{"formula": "the reaction MoBr4* → MoBr3* + Br* on Mo(110) precovered with 8.0 N per nm²", "case": "1.12 nm² cell", "xc": "harmonic transition-state theory on rev-vdW-DF2", "remark": "this method missed its lab check on clean surfaces' barriers; the saddle has no imaginary mode on a rigid slab; the layer rearranges into a higher form than its reference, and a lower one may exist", "log10 of the reactive uptake coefficient at 300 °C, excluding site blocking by the layer": 0.0}